Calculated properties

HSE06 on r²SCAN geometries run on amorphous In-Zn-O with In:Zn = 1:1, H atom (neighbours In at 1.97 Å (which has 5 O), In at 1.98 Å (5 O); nearest O at 2.56 and 2.79 Å) at an O vacancy holding one H (charge +1; as H on metal; the missing O was bonded to 4 In; nearest metals In at 2.1 Å, In at 2.1 Å, In at 2.4 Å, In at 2.5 Å and In at 3.6 Å) (remark: such values missed their lab check, which had only other elements; a learned potential made the glass) finished: ²H quadrupolar coupling constant (C_Q) = 0.049 MHz, ηQ = 0.22
RPBE//rev-vdW-DF2 run on surface reaction AlH(CH3)2_ads → Al(CH3)2_ads + H_ads on IrAl(110), Al/Ir termination (remark: it probably has a faster way to split) finished: Ea,app (from the gas-phase reactant) = -1.82 eV